DFT results

| compound | space group | system | functional | remark | result |
|---|---|---|---|---|---|
| gaseous W(vinyl)Cl5⁻ | - | doublet, anion of: pentachloro(vinyl)tungsten | ωB97X-D3(BJ) | - | maximum Cl-W-Cl angle 176 ° |
| underdense amorphous InGaZnO₄ of density 4.75 g/cm³ | - | O atom (bonded to 2 In and 2 Zn; 3.93 Å from the defect) at an O vacancy (charge 0; the missing O was bonded to 3 In; nearest metals In at 1.8 Å, In at 1.9 Å, In at 2.3 Å, Ga at 3.2 Å and Zn at 3.6 Å) | LAK on r2SCAN geometries | such values missed their lab check; a learned potential made the glass | nuclear quadrupole coupling constant C_Q of ¹⁷O 2.05 MHz |
| In-Ga-Zn oxide (amorphous, 5:1:3 metal atomic ratio) | - | O atom (neighbours In at 2.07 Å (which has 6 O), Zn at 2.15 Å (5 O), In at 2.23 Å (6 O), In at 2.34 Å (6 O)), pristine, quenched model 2, 1 eV broadening, energies calibrated against the measured ZnO peak | r2SCAN with half a core hole | not checked against measurements; a learned potential made the glass | O K-edge XANES peak height (absolute cross section, peak 1 of 3) 0.95 Mb; X-ray absorption cross-section σ at the 2nd of 3 O K-edge peaks 0.82 Mb; O K-edge XAS peak height (absolute cross section, 3rd of 3 peaks) 0.86 Mb |
| amorphous SiO₂ surface with an OH density of 4.1 nm⁻² | - | reaction O-H* + Ru(PhEt)(Et-chd) → O-Ru(PhEt)(Et-chd·H)* (Ru(PhEt)(Et-chd) = (1-ethyl-1,4-cyclohexadiene)(ethylbenzene)ruthenium) at a full inhibitor layer of (dimethylamino)trimethylsilane (bound by SiMe3(NMe2) + H* → SiC3H9* + C2H7N; 2.8 per nm²), less one molecule per cell,, 1.45 nm² supercell, gas pressure 10 Pa | transition-state theory on optB88-vdW//r2SCAN+rVV10 | not checked against measurements; an unconfirmed saddle; one patch of a glass that a learned potential made; the slab has a lower form; with estimated vibrations | activation energy for reaction out of the adsorbed state from the Arrhenius equation at 250 °C 1.06 eV; log k (base 10, k in s⁻¹) for the surface reaction from the adsorbed state at 250 °C 2.8; log kb (base 10, backward reaction, s⁻¹) at 250 °C 10.8; base-10 logarithm of the per-site forward rate in s⁻¹ at 250 °C, assuming no reverse reaction -2.2 |
| a single Ru adatom on Ru(0001) with Cr in a quarter of its top layer | - | - | transition-state theory on RPBE with PBEsol's prefactor | not checked against measurements; functionals disagree on its spin; the added element's arrangement is assumed | k_hop per path along the easiest direction (T = 25 °C) 220 s⁻¹; k_hop per path along the easiest direction (T = 100 °C) 23000 s⁻¹; k_hop per path along the easiest direction (T = 250 °C) 4.7e+06 s⁻¹; k_hop per path along the easiest direction (T = 400 °C) 9e+07 s⁻¹ |
| α-Al2O3 | R-3c | Zn on Al's site, charge -1, no free-carrier scattering, 1e20 defects/cm³ | HSE06 (partly with r2SCAN force constants) + T-matrix and Boltzmann transport | the same calculation in r2SCAN missed its lab check on dopants that give free carriers | mode-averaged phonon scattering rate at 2 THz due solely to defect-induced mass disorder 0.17 ns⁻¹; mode-averaged phonon scattering rate at 3 THz due solely to defect-induced mass disorder 1.1 ns⁻¹; mode-averaged phonon scattering rate at 4 THz due solely to defect-induced mass disorder 5.3 ns⁻¹; mode-averaged phonon scattering rate at 6 THz due solely to defect-induced mass disorder 97 ns⁻¹; mode-averaged phonon scattering rate at 8 THz due solely to defect-induced mass disorder 82 ns⁻¹; mode-averaged phonon scattering rate at 12 THz due solely to defect-induced mass disorder 36 ns⁻¹ |
| Ru₂NbAl intermetallic | Fm3̄m | single-crystalline, specularity parameter p = 0, average over crystal orientations | r2SCAN + a Boltzmann size-effect model | not checked against measurements; its bulk resistivity comes from a calculation that missed its lab check; it has a gap in HSE06, so may be no metal | ρ(295 K) of a square wire, w = h = 5 nm 495 μΩ-cm; ρ(295 K) of a square wire, w = h = 10 nm 275 μΩ-cm; ρ(295 K) of a square wire, w = h = 20 nm 163 μΩ-cm; ρ(295 K) of a square wire, w = h = 50 nm 93.5 μΩ-cm |
| Br-atom loss on electron ionization of gaseous CHBr₃ (products: CHBr₂⁺ + Br + 2 e⁻) | - | - | r2SCAN-D4//ωB97X-D3(BJ) | - | thermodynamic threshold energy at 0 K 10.52 eV |
| deposition of solid Mo from gaseous Mo(C₆H₆)₂ and CH₃OH by Mo(C₆H₆)₂ + 9 CH₃OH → Mo + 9 CO + 12 CH₄, with all other species gaseous | - | - | rev-vdW-DF2 | this method missed its lab check, putting depositions too far uphill | reaction energy (electronic) -0.02 eV; ΔG at 200 °C with each gas at 1 bar -8.70 eV; ΔG at 300 °C with each gas at 1 bar -10.25 eV; ΔG at 400 °C with each gas at 1 bar -11.79 eV |
| SiMe3(OH) adsorbed on bare W(110) | - | adsorbed without dissociation, 0.88/nm² | r2SCAN+rVV10 | - | Bader charge on the adsorbate (net, positive for electron loss) -0.02 e; ΔΦ -1.12 eV |
| isolated Ni atom on pristine Pnma-NiSi(010) (b < a, c) | - | - | transition-state theory on rev-vdW-DF2 with r2SCAN+rVV10's prefactor | the same calculation in r2SCAN+rVV10 missed its lab check on barriers; the thin slab distorts; the surface is metastable, as it has a lower form | k_hop per path along the easiest direction (T = 25 °C) 1.9e-05 s⁻¹; k_hop per path along the easiest direction (T = 100 °C) 0.062 s⁻¹; k_hop per path along the easiest direction (T = 250 °C) 630 s⁻¹; k_hop per path along the easiest direction (T = 400 °C) 110000 s⁻¹ |
| O vacancy near the interface of SiO₂ on a Si₀.₇₅Ge₀.₂₅(110) layer strained to the Si lattice | - | at a depth of 4.7 Å in amorphous SiO₂ from interface 2, 2-fold coordinated by Si | HSE06 | one site in one model | net spin polarization N↑ − N↓ in charge state 0 0.00 μ_B; d_min(Si–Si) across the vacancy, q = 0 2.38 Å |
| added carbon atom in amorphous Ta₄N₅ | - | in one cell, at the most stable site, with nearby atoms Ta 2.10, Ta 2.15, Ta 2.19, Ta 2.22, Ta 2.26 Å away, without zero-point energy | PBEsol on rescaled r2SCAN geometries | not checked against measurements; the glass itself settled at a site, which makes this unsure; a learned potential made the glass | solution energy at the most stable site (per atom, from diamond) 0.47 eV |
| tantalum at the Σ3 (111) coherent twin boundary with a [11̄0] tilt axis in fcc copper | - | taking the place of copper atoms, 3.01 solute atoms per square nanometre | LAK + Landauer transport | the same calculation in r2SCAN missed its lab check on pure metals' clean boundaries; the solute hardly binds there; the solute's site lies off the boundary plane; may not be converged | change in specific resistance relative to the clean grain boundary 0.761 fΩ m²; resistance-area product 0.787 fΩ m²; average probability of electron reflection 46.7 %; ballistic Landauer conductance per unit area 0.5944 ×10¹⁵ S/m² |
| β-Si3N4(0001) with 6.0 OH and 6.0 NH per nm² | - | reaction O-H* + HfCp2Cl2 → O-Hf(C5H5)2Cl* + HCl (HfCp2Cl2 = dichlorobis(cyclopentadienyl)hafnium), 1.50 nm² cell | r2SCAN+rVV10 | the saddle may be that of another motion; the slab has a lower form | H–Cl separation at the saddle point for the bond that forms 1.29 Å; Hf–O separation at the saddle point for the bond that forms 2.05 Å; dTS(O–H) of the bond cleaved in the reaction 2.32 Å; dTS(Hf–Cl) of the bond cleaved in the reaction 3.85 Å; lower bound on the magnitude of the imaginary vibrational frequency at the transition state 231 cm^-1; zero-point energy correction to the transition-state energy relative to the separated reactants -0.08 eV |
| ordered Hf₀.₅Zr₀.₅O₂ | Pc | zirconium vacancy defect (VZr), total magnetic moment 0 μB for q = -2 and 1 μB for q = -3, metastable configuration at q = -3 | DD-r2SCAN | one charge is never the lowest (negative U) | configuration coordinate displacement ΔQ for the -2/-3 transition 5.57 amu^½ Å; max. atomic displacement, -2/-3 1.06 Å |
| gas-phase negative ion formation via e⁻ + H₂CS → HCS⁻ + H | - | - | CCSD(T)//ωB97X-D3(BJ) | not checked against measurements | thermodynamic threshold energy at 0 K 3.02 eV |
| monoclinic ZrO2 | P21/c | interstitial Zr, charge -1, spin 1/2, about C1 symmetry, nucleus: Zr with 7 O at 2.10 to 2.36 Å and 1 Zr at 2.63 Å, 5.11 Å from the atom with the most spin | HSE06 | hardly checked against measurements for such a metal; the orbital term is left out, and may be large; the isotropic part lacks core polarization | Zr-91 spin-dipolar hyperfine constant A_dip (A∥ = A_iso + 2A_dip) -6.37 MHz |
| amorphous Ga-Zn oxide (Ga:Zn = 2:1) | - | Ga atom (neighbours O at 1.79, 1.84 and 1.85 Å; H at 1.60 Å; nearest metal Ga at 2.83 Å; 1.6 Å from the defect) at interstitial H (charge -1; as H on metal; nearest metals Ga at 1.6 Å, Zn at 1.8 Å, Ga at 2.9 Å, Ga at 3.2 Å and Zn at 3.2 Å) | LAK ΔSCF on r2SCAN geometries | not checked against measurements; a learned potential made the glass; usually not the lowest form at this charge; includes a lasting rearrangement of the glass; without the cell's charged background, about 0.2 eV higher per unit of positive charge | Ga 2p BE shift vs. mean Ga BE of the defect-free film 0.16 eV |
| the gas-phase addition MoO2F2 + SiH4 → MoO(SiH3)(OH)F2 | - | - | ωB97M-V//ωB97X-D3(BJ) | not checked against measurements | enthalpic barrier at 298 K from infinitely separated reactants along the singlet reaction path 166.6 kJ mol⁻¹ |
| anatase TiO2 with 4 Al for Ti and 2 O vacancies in 8 formula units | - | lowest arrangement found, stress-free, space group P1, the ideal anatase cell's axes a ≤ b | LDA | the same calculation in PBEsol on the r2SCAN+rVV10 structure missed its lab check; the anatase cell is probably only metastable; the anatase cell is partly reconstructed | ε∞,aa 4.11; clamped-ion permittivity along the b axis 4.21; optical-frequency dielectric constant for E ∥ c 4.65 |
| cobalt disilicide | Fm3̄m | ruthenium incorporated on the silicon sublattice (RuSi) | PBEsol on r2SCAN geometries | not checked against measurements | heat of solution of ruthenium (references: bulk Ru and bulk Si) 1.01 eV |
| amorphous HfO₂ surface with an OH density of 6.7 nm⁻² | - | inhibitor layer of bis(dimethylamino)dimethylsilane (bound by SiMe2(NMe2)2 + H* → SiC4H12N* + C2H7N), surface cell area 1.19 nm² | HSE06-D3(BJ)//r2SCAN+rVV10 | r2SCAN+rVV10 missed its lab check on layers' densities and losses; one patch of a glass that a learned potential made; sensitive to the site; the full layer is bonded otherwise than a lone molecule | saturation density of molecules, until sites are exhausted or further molecules bind over 0.6 eV more weakly than the first 1.7 molecules per nm² |
| vapor-phase V(NH₂) splitting into one vanadium atom and NH₂ | - | - | PBE0-D3(BJ)//ωB97X-D3(BJ) | not checked against measurements; a ground state's spin is unsure | energy required to break the bond at T = 0 K 3.79 eV |
| tetragonal barium titanium oxide | P4mm | interstitial molybdenum (Moᵢ) | HSE06 | the perfect host is probably unstable at 0 K | distance between Mo and its nearest neighbor O in the +6 charge state 1.75 Å; distance between Mo and its nearest neighbor O in the +5 charge state 1.82 Å; distance between Mo and its nearest neighbor O in the +4 charge state 1.89 Å; distance between Mo and its nearest neighbor O in the +3 charge state 1.96 Å; distance between Mo and its nearest neighbor O in the +2 charge state 2.03 Å; distance between Mo and its nearest neighbor O in the +1 charge state 2.07 Å |
| aqueous cleavage of the Si-N bond of Si(OH)3-NH2 (a cluster model of silicon nitride) by acetic acid | - | 3 additional explicit water molecules, 1 M etchant, associative mechanism | ωB97M-V/SMD//B3LYP-D4 | this method missed its lab check; ωB97M-V's Si-N barriers are far below those from measured etch rates | ΔG‡ component at 25 °C from the electronic energy in vacuum 24.7 kJ mol⁻¹; continuum solvation component of the Gibbs free energy barrier at 25 °C 16.5 kJ mol⁻¹; contribution of the zero-point energy change to the free energy of activation at 25 °C -12.5 kJ mol⁻¹; thermal enthalpy contribution to ΔG‡ at 25 °C 3.0 kJ mol⁻¹; entropy correction (-TΔS) to the Gibbs activation energy at 25 °C -6.7 kJ mol⁻¹ |
| single gas-phase pair of neutral C and Hg atoms | - | lowest electronic state found, classical scattering, repulsive part of the potential, Hg projectile on a stationary C target, lab-frame energy | scalar-relativistic r2SCAN | not checked against measurements | stopping cross section due to elastic nuclear collisions at 1770 eV 536 eV Å²; stopping cross section due to elastic nuclear collisions at 5310 eV 960 eV Å²; stopping cross section due to elastic nuclear collisions at 17701 eV 1620 eV Å²; stopping cross section due to elastic nuclear collisions at 53102 eV 2250 eV Å² |
| wurtzite gallium(III) nitride | P6₃mc | cadmium incorporated on the gallium sublattice (CdGa), total spin moment of 1 μB in the 0 charge state and 0 μB in the -1 charge state | r2SCAN | such energies were too low in their lab check | photon energy of vertical emission on electron capture at charge 0, if radiative 1.92 eV; vertical optical ionization energy, electron to the conduction band, initial charge state -1 2.32 eV; vertical optical ionization energy, hole to the valence band, initial charge state 0 0.44 eV |
| C₂H₄(ads) → 2 CH₂(ads) on Ir(111) | - | - | harmonic transition-state theory on rev-vdW-DF2 | this method missed its lab check on barriers | log10 k_fwd (s⁻¹) at 200 °C -1.7; log10 k_fwd (s⁻¹) at 300 °C 0.9; log10 k_fwd (s⁻¹) at 400 °C 2.8; log10 of the reverse rate coefficient in s⁻¹ per surface site at 300 °C, for unit coverages of the reacting species 2.9; base-10 logarithm of the reactive sticking coefficient at 300 °C -4.2 |
| titanium aluminum nitride Ti₂AlN | P6₃/mmc | copper diffusing by the vacancy mechanism, substituting for Al, as a complex with a vacant Al site | optB86b-vdW on r2SCAN geometries | the same calculation in r2SCAN missed its lab check; diffusion in real samples may be far faster | diffusion activation energy at the equilibrium vacancy concentration, bulk Al reference 3.94 eV |
| reaction Rh(cyclo[CH2CH2CHCHCH2CHCHCH])(acac)* → Rh(acac)* + cyclo[CH2CH2CHCHCH2CHCHCH]* on Rh(111) | - | acac: acetylacetonate | r2SCAN+rVV10//rev-vdW-DF2 | the same calculation in rev-vdW-DF2 missed its lab check; the path may rise further; only an estimate, as no saddle converged; the slab's lower magnetic state isn't used | forward activation barrier from the adsorbed reactant 1.87 eV |
| gaseous TiCl3I | - | name: trichloroiodotitanium | ωB97M-V//ωB97X-D3(BJ) | - | cation relaxation energy (E_relaxed − E_neutral geometry) -0.38 eV; ΔE_relax (anion, neutral geometry → anion geometry) -0.54 eV |